SOGGA predicts that KRhSeS (space group C2/m) has a bulk modulus of 65 GPa.
r2SCAN meta-GGA gives a thin (10-11)-oriented layer of RuRh (~9 Å thick ({20-21} of the parent hexagonal lattice), outermost Rh replaced by Ni) a work function of 4.70 eV.
HSE06 hybrid DFT predicts that Mn_Nb in HfNb2Mo3 (space group P4/mmm, tetragonal) (on 1 of 8 sublattice sites) has a density of states within about 0.4 eV of the Fermi level of 0.762 states/eV per atom.
SCAN+rVV10 gives a (110) slab of B3 LiCl (film thickness 3.8 Å) a surface energy of 0.31 J/m².
GGA-PBEsol predicts that InSn3Te4 (space group P4/mmm, tetragonal) has a lattice constant a of 4.413 Å and a lattice constant c of 12.59 Å.
GGA-PBEsol predicts that MnRu5Al10 (space group I4mm, tetragonal) has an energy of formation of -0.59 eV per atom.
GGA-PBEsol predicts that Ta3Ge2 (space group P4/mbm, tetragonal) has a density of states within about 0.2 eV of the Fermi level of 0.552 states/eV per atom.
r²SCAN+SOC predicts that v_Ir^0 (site 2 of 2) in BaIr (space group P6_3/mmc, hexagonal) (32 atoms per supercell) has a density of states within about 0.4 eV of the Fermi level of 1.084 states/eV per atom.
HSE06 hybrid DFT gives v_O^0 (site 2 of 8) in ZrTiGe2O8 (space group Cm, monoclinic) (36 atoms per supercell) a mean outward shift of the defect site's first shell of neighbours of 0.235 Å and a largest shift of a host atom of 1.139 Å.
DFT-LDA predicts that Te substituting for I (next to 2 Cd) in CdZnI4 (space group P-4m2) (1 in 16) (remark: doubtful: it includes the strain energy of another functional's geometry) has a substitution energy of 2.08 eV.
MACE-MPA-0 (machine-learned potential) gives TlGaS2 (space group I222, orthorhombic) a highest zone-centre vibration of the computed cell of 319.0 cm⁻¹.
GGA-PBEsol gives v_Ga^0 in Ti2Mn2Rh2GaAl (space group P-4m2, tetragonal) (32 atoms per supercell) (remark: doubtful: the average over energy may be far from the value at the Fermi level itself, and can even change the other way) a density of states within about 0.4 eV of the Fermi level of 0.829 states/eV per atom and a spin polarisation near the Fermi level of -34.95 %.
HSE06 hybrid DFT gives a (001) slab of VW2 (space group I4/mmm, tetragonal) (film thickness 4.6 Å) a calculated band gap of 0.00 eV.
r2SCAN meta-GGA gives a thin (10-10)-oriented layer of Sr2RhGa6 (approximately 10 Å thick, indexed in the ordered unit cell, with In on the outermost Ga sites) a work function of 2.92 eV.
v2-sregTM gives Y5AgS4 (space group C2/m) a calculated band gap of 0.00 eV.
HSE06 hybrid DFT predicts that the (110) surface of Ba2LuWO6 (space group Fm-3m) (11.7 Å film) has a work function of 3.37 eV.
GW (G₀W₀@r²SCAN) gives a (100) slab of AlB2P2As (space group I-4m2, tetragonal) (film thickness 3.4 Å) a calculated smallest direct gap of 3.098 eV.
BEEF-vdW gives a neutral Ar interstitial in CdIn4Sb4Se (space group Cm) (30-atom cell, from the pure elements) (remark: doubtful: it includes the strain energy of another functional's geometry) a defect formation energy of 2.22 eV.
HSE06 hybrid DFT gives Ag_Bi (9-fold site) in Sr2Bi3 (space group C2/m, monoclinic) (on 1 of 15 sublattice sites) (remark: doubtful: it includes the strain energy of another functional's geometry) a substitution energy of 0.11 eV.
HSE06 hybrid DFT gives the (100) surface of Cs4RuO4 (space group I4/m) (4.3 Å film) (remark: not the ground state) a net moment of 0.22 μB per atom.
MACE-MPA-0 (machine-learned potential) predicts that LaIrRhO6 (space group P312, trigonal) (remark: not the ground state) has a shear modulus (Hill average) of 42.21 GPa, a Young's modulus (Hill average) of 114.4 GPa, a highest zone-centre vibration of the computed cell of 614.6 cm⁻¹, an energy of mixing from LaIr2O6 and LaRh2O6 in the P-31m structure of -25.41 meV/atom, a Poisson's ratio (Hill average) of 0.355 and a longitudinal speed of sound in a polycrystal of 5.150 km/s.
GGA-PBEsol gives the (110) surface of Mg3TaPd4 (space group P4/mmm) (8.3 Å film) a work function of 4.18 eV.
SG4 gives Ta_Ca (12-fold site) in Ca3Zn2Ga9 (space group C2/m, monoclinic) (on 1 of 6 sublattice sites) (remark: doubtful: it includes the strain energy of another functional's geometry) a substitution energy of 2.82 eV.
vdW-DF-C09 gives a (11-20) slab of TiCuAl (space group P-6m2, hexagonal) (film thickness 8.4 Å) a calculated band gap of 0.00 eV.
r2SCAN meta-GGA predicts that ZnMn3O7 (space group R-3, rhombohedral) (remark: not the ground state) has a largest spin moment on one atom of 2.635 μB.
DFT-LDA gives Bi2WO6 (space group C2/m, monoclinic) a calculated band gap of 1.76 eV.
DD-PBE0 predicts that Pb_Ge in stannite Cu2ZnGeS4 (on 1 of 4 sublattice sites) has a calculated widest gap near the Fermi level of 0.614 eV and a calculated gap between filled and empty levels of 0.614 eV. When undoped Cu2ZnGeS4 (stannite, I-42m) is measured, the band gap is 2.25 eV (300 K, direct).
HISS predicts that a thin (100)-oriented layer of FeSb2O6 (ca. 9 Å thick, outermost oxygen exchanged for selenium) (remark: doubtful: the run may have ended in a false, metastable or unconverged electronic or spin state) has a largest spin moment on one atom of 3.561 μB.
GGA-PBEsol gives LaCdIn2Al4 (space group P4/mmm) a density of states within about 0.4 eV of the Fermi level of 0.386 states/eV per atom and a highest zone-centre vibration of the computed cell of 307.1 cm⁻¹.
HSE06 hybrid DFT predicts that Ti_V in Mg3V2O8 (space group Cmce, orthorhombic) (on 1 of 4 sublattice sites) (remark: doubtful: it includes the strain energy of another functional's geometry) has a substitution energy of 1.32 eV.
GGA-PBEsol predicts that Ra substituting for La (6-fold site) in La3AgO6 (space group P2/m) (1 in 12) has a substitution energy of 4.87 eV.
HSE06 hybrid DFT predicts that Ti7Co6 (space group R-3m, rhombohedral) has a calculated band gap of 0.00 eV.